DFT results

| Crystal | Symmetry | Theory | Surface energy per unit area [J m-2] |
|---|---|---|---|
| (11-20)-oriented ordered In0.25Al0.75Sb surface | P3m1, No. 156 | r2SCAN+rVV10 | 0.62 |